Calculated properties

rev-vdW-DF2 with spin-orbit coupling gives a bilayer of ZrSSe (S-Zr-Se from the bottom) on HfSe2 in AbC AcB stacking (sites lettered from the bottom, anions in capitals, strained to a common lattice) (remark: not checked against measurements; rough, as the gap is nearly or fully closed) a calculated band gap of 0.09 eV.

r2SCAN+rVV10 predicts that GaN:Zn,Ti (8.33 and 8.33 cat%, respectively), layered hexagonal structure with the layers fixed flat (εxx = εyy = -2% referred to the wurtzite phase's (0001) plane, one SQS realization, Ga40Zn4Ti4N48) (remark: the same calculation in HSE06 missed its lab check) has a calculated band gap (counting any defect levels) of 2.15 eV.

r2SCAN+rVV10 predicts that the antipolar Pbca phase of ZrO2 with Gd substituted on 12.5% of the cation sites and 3.12% of the O sites vacant for charge compensation (lattice-matched to the polar phase's (111) plane under +2% biaxial strain, own minimum-energy orientation, cation disorder from a single Zr28Gd4O62 SQS) (remark: not checked against measurements; 4f levels left out) has a calculated band gap (counting any defect levels) of 4.14 eV.

HSE06 on r2SCAN+rVV10 geometries predicts that polar orthorhombic HfO2 (space group 29) with cation-site La at 6.25% and compensating O vacancies on 1.56% of the O sublattice (lattice-matched to the polar phase's (001) plane under -3% biaxial strain, own minimum-energy orientation, cation disorder from a single Hf30La2O63 SQS) (remark: not checked against measurements) has a calculated band gap (counting any defect levels) of 5.15 eV.

HSE06 on r2SCAN+rVV10 geometries gives anatase TiO2 with 4 P_Ti + 1 Ti vacancy per 12 f.u. (lowest in energy of the arrangements tried, cell shape and volume relaxed, space group P1) (remark: not checked against measurements; the anatase cell is partly reconstructed) a calculated band gap of 4.28 eV.

HSE06 on r2SCAN+rVV10 geometries predicts that the antipolar Pbca phase of ZrO2 with Zn substituted on 3.12% of the cation sites and 1.56% of the O sites vacant for charge compensation (lattice-matched to the polar phase's (111) plane under -2% biaxial strain, own minimum-energy orientation, cation disorder from a single Zr31ZnO63 SQS) (remark: not checked against measurements) has a calculated band gap (counting any defect levels) of 5.17 eV.

HSE06 on r2SCAN+rVV10 geometries predicts that a bilayer of PtSSe (S-Pt-Se from the bottom) on SnS2 in AbC BcA stacking (sites lettered from the bottom, anions in capitals, strained to a common lattice) (remark: not checked against measurements) has a calculated band gap of 1.80 eV.

r2SCAN+rVV10 predicts that zinc-blende AlN doped with 18.8% Be on the cation sublattice and compensated by 6.25% vacancies on the N sublattice (cell and ions relaxed to zero stress, single Al39Be9N45 SQS cell) (remark: the same calculation in HSE06 missed its lab check) has a calculated band gap (counting any defect levels) of 2.01 eV.